First-principles data

formula & symmetry & system & method & remark & average Fermi velocity [10⁵ m/s] \\
\hline
tetragonal Au2MgZn & P4/mmm & fixed Au2AgZn cell & r²SCAN & doubtful & 11.73 \\
orthorhombic SrYGa2 & Amm2 & - & WC & - & 2.513 \\
ZrPdAuSn & F-43m & on the lattice of ZrPdCuSn & HSE & doubtful & 8.281 \\
cubic MgSn & Pm-3m & fixed InSn cell & HSE03 & doubtful & 13.68 \\
orthorhombic IrPt & Pmma & fixed CoPt cell & r²SCAN & doubtful & 3.398 \\
Ir2ZnAl & P4/mmm & - & r²SCAN & doubtful & 10.75 \\
hexagonal LaRuZn & P-6m2 & - & WC & doubtful & 3.130 \\
rhombohedral ZnSi & R-3m & - & LDA & doubtful & 11.41 \\